We ran r²SCAN+rVV10 on the reaction O-H* + HfCl4 → O-HfCl3* + HCl on GaN(0001) with 0.75 ML OH + 0.25 ML H2O on the surface Ga atoms (1.05 nm² periodic slab model) (remark: other bonds change too; the polar slab has an unscreened field; the slab has a lower form) and found that its length of the new Hf-O bond in the product is 1.93 Å.
We ran r²SCAN+rVV10 on the reaction O-H* + HfCp(NMe2)3 → O-Hf(C5H5)(NMe2)2* + HNMe2 (HfCp(NMe2)3 = (cyclopentadienyl)tris(dimethylamido)hafnium) on silicon (100)-(2×1) surface in which every dimer carries one OH group and one hydrogen atom (OH always on the same side of the row) (1.18 nm² periodic slab model) and found that its length of the new Hf-O bond in the product is 1.98 Å.
We ran r²SCAN+rVV10 on the reaction Hf(OtBu)4 → Hf(OtBu)3* + OtBu* (Hf(OtBu)4 = tetrakis(tert-butoxo)hafnium) on a-Al2O3 (F coverage: 7.2 nm⁻²) (2.22 nm² periodic slab model) (remark: one patch of a glass that a learned potential made; the slab has a lower form) and found that its length of the new Hf-O bond in the product is 2.07 Å and its length of the new O-Al bond in the product is 1.68 Å.
We ran r²SCAN+rVV10 on the reaction O-H* + HfCp(NMe2)3 → O-Hf(NMe2)3* + CpH (HfCp(NMe2)3 = (cyclopentadienyl)tris(dimethylamido)hafnium) on (0001)-oriented 4H-SiC whose topmost Si atoms each carry one OH (0.98 nm² periodic slab model) (remark: on the hexagonally stacked one of this polytype's two terraces; other bonds change too) and found that its length of the new Hf-O bond in the product is 2.03 Å.
When the reaction HfCp(NMe2)3 → Hf(C5H5)(NMe2)2* + NMe2* (HfCp(NMe2)3 = (cyclopentadienyl)tris(dimethylamido)hafnium) on OH-terminated hexagonal La2O3(0001) at a coverage of 10.0 OH nm⁻² (1.20 nm² periodic slab model) is calculated with r²SCAN+rVV10 (remark: crowded by its periodic images; the slab has a lower form; the surface has many forms, and lower ones may exist), the length of the new Hf-O bond in the product is 2.25 Å and the length of the new N-La bond in the product is 2.63 Å.
We ran r²SCAN+rVV10 on the reaction O-H* + Hf(MeCp)2Me(OMe) → O-Hf(MeCp)2(OMe)* + CH4 (Hf(MeCp)2Me(OMe) = methoxo(methyl)bis(methylcyclopentadienyl)hafnium) on amorphous InGaZnO4 with 6.9 OH per nm² (1.16 nm² cell) (remark: one patch of a glass that a learned potential made; the slab has a lower form) and found that its length of the new Hf-O bond in the product is 1.98 Å.
We ran r²SCAN+rVV10 on the reaction HfCl4 → HfCl3* + Cl* (opening one of the surface's Si-O bonds) on α-cristobalite SiO2(101) with 4.9 OCH3 per nm² (1.63 nm² cell) and found that its length of the new Hf-O bond in the product is 1.97 Å and its length of the new Cl-Si bond in the product is 2.03 Å.
We ran r²SCAN+rVV10 on the reaction O-H* + Hf(NO3)4 → O-Hf(NO3)3* + HNO3 on native oxide of Co metal (wurtzite CoO(0001) model, 5.7 bridging OH groups per nm²) (1.40 nm² periodic slab model) and found that its length of the new Hf-O bond in the product is 1.95 Å.